Computed values

Q: What does WC give for FeCoPtNi [Pmmm]?
A: The mean density of states in a window of roughly ±0.2 eV centred on E$_{F}$ is 0.708 states/eV per atom, the Fermi velocity averaged over the Fermi surface is 3.605 10⁵ m/s, the near-E$_{F}$ spin polarization is -39.97 % and the maximum atom-resolved spin moment is 2.871 μB.